{"formula": "LuSeO₃F", "sg": "P2₁/m, No. 11", "case": "(010)-oriented surface, thickness t = 3.4 Å", "xc": "HSE06", "calculated smallest direct gap [eV]": 5.714}
{"formula": "GeO2", "sg": "C2/m", "case": "(001) surface, 10.5 Å film", "xc": "r2SCAN+rVV10", "surface energy [J/m²]": 0.9}
{"formula": "Mo3Ge4Si2", "sg": "C2/m", "xc": "rMS-RPBEl", "density of states within about 0.4 eV of the Fermi level [states/eV per atom]": 0.175}
{"formula": "In₄CuAg₂", "sg": "C2/m, No. 12", "case": "(001)-oriented surface, thickness t = 10.5 Å", "xc": "PBEsol", "work function [eV]": 4.1}
{"formula": "Sc3PdAl3Si2", "sg": "P31m", "case": "Sn substituting for Si, 1 in 6", "xc": "HSE06", "remark": "doubtful: the average over energy may be far from the value at the Fermi level itself, and can even change the other way", "density of states within about 0.4 eV of the Fermi level [states/eV per atom]": 0.333}
{"formula": "Mg3GaSn4", "sg": "Pmmm", "case": "Zn substituting for Ga, 1 in 4", "xc": "HSE06", "remark": "doubtful", "density of states within about 0.4 eV of the Fermi level [states/eV per atom]": 0.338}
{"formula": "MgCuSb", "sg": "P63mc", "case": "(10-10) surface, 15.0 Å film", "xc": "HSE06", "calculated band gap [eV]": 0.0}
{"formula": "TiMo₄TaNb₆", "sg": "Immm, No. 71", "xc": "MACE-MPA-0 (machine-learned potential)", "formation energy [eV per atom]": -0.1}
{"formula": "RuAuZn2", "sg": "P4/mmm", "case": "neutral Ru-on-Au antisite, 32-atom cell, from the pure elements", "xc": "r2SCAN", "formation energy [eV]": 2.0}
{"formula": "Ag₂SrGeS₄", "sg": "Pmn2₁, No. 31", "case": "(010)-oriented surface, thickness t = 13.0 Å", "xc": "SevenNet-l3i5 (machine-learned potential)", "surface energy [J/m²]": 0.1}
{"formula": "Cs2N3Br", "sg": "P4/mbm", "xc": "r2SCAN", "remark": "doubtful", "hole mass (harmonic mean over directions) [m_e]": 3.363}
{"formula": "PtZnLa₂O₆", "sg": "R3̄, No. 148", "xc": "HISS+SOC", "calculated band gap [eV]": 4.5}